Simulation summary

When Al(iPr-amd) adsorbed on Al/Cu-terminated η2-CuAl(001) (axes b < c < a) (iPr-amd: N,N'-diisopropylacetamidinate) is calculated with rev-vdW-DF2, the longest C-N bond length in the adsorbate is 1.50 Å.